{"formula": "Al2CuAsSe2", "sg": "#119", "case": "(100) facet, top layer Al2CuAsSe2, then Al2CuAsSe2", "xc": "r2SCAN meta-GGA", "calculated forbidden gap width at the crystal surface [eV]": 0.00}
{"formula": "chalcopyrite MgGeSb2", "case": "(001) facet, top layer half a plane of Sb, then MgGe", "xc": "r²SCAN+rVV10", "calculated forbidden gap width at the crystal surface [eV]": 0.51}